* SrInSnBi (Pmmm): r2SCAN+rVV10 CIELAB lightness L* 90, CIELAB a* 0.00, CIE 1976 b* coordinate 1, chroma C* 1
* La2Pt4In3Sn (No. 115): r2SCAN CIELAB lightness L* 78, CIELAB a* -1, CIE 1976 b* coordinate 13, chroma C* 13
* BaPt2Cu3 (No. 191): r2SCAN CIELAB lightness L* 78, CIELAB a* -1, CIE 1976 b* coordinate 5, chroma C* 5
* MgRu2Ge (No. 63): r2SCAN CIELAB lightness L* 80, CIELAB a* 0.00, CIE 1976 b* coordinate 6, chroma C* 6
* ZrVAs (I4/mmm): r2SCAN CIELAB lightness L* 79, CIELAB a* -1, CIE 1976 b* coordinate 2, chroma C* 2
* Pd4PtSn10 (R-3m): r2SCAN CIELAB lightness L* 85, CIELAB a* -3, CIE 1976 b* coordinate 2, chroma C* 4
* Sc4Pt2AuZn (No. 166): r2SCAN CIELAB lightness L* 68, CIELAB a* 10, CIE 1976 b* coordinate 20, chroma C* 22
* Y2MnInC (No. 123): r2SCAN CIELAB lightness L* 75, CIELAB a* -1, CIE 1976 b* coordinate 1, chroma C* 2